ωB97X-D3(BJ) predicts that the transition state of the gas-phase silylation Ru(C2H5)Cp(CO)2 + Si2H6 → Ru(SiH3)Cp(CO)2 + SiH3CH2CH3 (singlet path) has a magnitude of the imaginary frequency of 246 cm-1, a Ru-Si distance (additional bond between the two reactants) of 2.23 Å, a Ru-Si Mayer bond order (additional bond between the two reactants) of 0.82, a Ru-H distance (additional bond between the two reactants) of 1.79 Å, a Ru-H Mayer bond order (additional bond between the two reactants) of 0.34 and a total Hirshfeld charge on the first reactant's atoms of -0.01 e.
r2SCAN + Boltzmann transport with a constant mean free path gives ScFeB4 (space group Pbam) (r2SCAN structure, axes c < a < b) (remark: this method missed its lab check; a component's sign depends on the scattering that is assumed) an ordinary weak-field Hall coefficient at 295 K (negative if electron-like) (field along a) of -3.21 ×10⁻¹⁰ m³/C, an ordinary weak-field Hall coefficient at 295 K (negative if electron-like) (field along b) of -0.519 ×10⁻¹⁰ m³/C, an ordinary weak-field Hall coefficient at 295 K (negative if electron-like) (field along c) of -5.77 ×10⁻¹⁰ m³/C and an ordinary weak-field Hall coefficient at 295 K (negative if electron-like) (averaged over directions) of -3.17 ×10⁻¹⁰ m³/C.
HISS gives an Ir substitutional on Ga in CuAu-I ordered In0.5Ga0.5As (net spin 0 μB at charge +2 and 1 μB at charge +1) (remark: such values missed their lab check) a vertical emission energy if radiative (electron capture at charge +2) of 0.71 eV and a vertical photoionization energy (hole release from charge +2) of 0.23 eV.
r2SCAN+rVV10 predicts that the reaction BCl3 → BCl2* + Cl* on a-Al2O3 (7.2 OH/nm²) (1.11 nm² cell) (remark: this method missed its lab check on barriers; includes a surface proton's move; one patch of a glass that a learned potential made; other bonds change too; the slab has a lower form) has an activation barrier (from the adsorbed state) of 0.40 eV.
a collision-limit estimate on r2SCAN-D4//PBE0-D3(BJ) gives the gas-phase reaction TaF4(NEt2) → TaF3(NEt2) + F (remark: not checked against measurements) a log10 of an upper bound on the high-pressure rate constant in s⁻¹ (200 °C) of -47.3, a log10 of an upper bound on the high-pressure rate constant in s⁻¹ (300 °C) of -35.9 and a log10 of an upper bound on the high-pressure rate constant in s⁻¹ (400 °C) of -27.9.
LAK on r2SCAN geometries predicts that an O atom (bonded to 2 In, 1 Ga and 1 Zn; 3.56 Å from the defect) at interstitial H (charge +1; as a hydroxyl; nearest metals Zn at 2.3 Å, In at 2.6 Å, Ga at 2.7 Å, In at 2.7 Å and In at 2.9 Å) in amorphous In-Ga-Zn-O (In:Ga:Zn = 4:1:1) (remark: such values missed their lab check; a learned potential made the glass; includes a lasting rearrangement of the glass) has a quadrupole coupling C_Q of ¹⁷O of 3.25 MHz.
B2GP-PLYP-D3(BJ)//ωB97X-D3(BJ) gives dissociative electron attachment to gas-phase GaHCl yielding H⁻ and GaCl (remark: not checked against measurements) a thermochemical threshold energy at 0 K of 0.39 eV.
ωB97X-D3(BJ) predicts that gaseous TaF (name: tantalum monofluoride) has a Ta-F distance of 1.824 Å.
DFT (PBEsol) predicts that a single W adatom on one layer of pseudomorphic Zn on Cu(111) (remark: the same calculation in r2SCAN+rVV10 missed its lab check on metal adatoms; the adatom is metastable, as it's lower once it enters or rearranges the surface; functionals disagree on its spin; the added element's arrangement is assumed) has an adsorption energy from the free atom (negative if bound) of -3.982 eV.
r2SCAN with semicore states gives an O atom (bonded to 3 In at 2.06 to 2.13 Å) in amorphous In2O3 (defect-free, quenched sample 1) (remark: such values missed their lab check; a learned potential made the glass) a quadrupole coupling C_Q of ¹⁷O of 4.34 MHz.
r2SCAN with HSE06 band edges predicts that C on Al's site in Al7BN8 (space group Cm) (an ordered alloy, on the 4b site with 4 N neighbours at a mean 1.90 Å, with the pure elements as reservoirs) (remark: not checked against measurements) has a formation energy with Fermi level in mid gap of 5.73 eV and a most stable charge with Fermi level in mid gap of 1 e.
LAK on r2SCAN geometries gives an O atom (bonded to 2 In and 2 Zn; 3.42 Å from the defect) at interstitial H (charge +1; as a hydroxyl; nearest metals Zn at 2.2 Å, Zn at 2.4 Å, Zn at 2.5 Å, In at 2.6 Å and In at 2.7 Å) in non-crystalline In-Zn oxide of metal composition In:Zn = 1:1 (remark: such values missed their lab check; a learned potential made the glass; includes a lasting rearrangement of the glass) a quadrupole coupling C_Q of ¹⁷O of -2.15 MHz.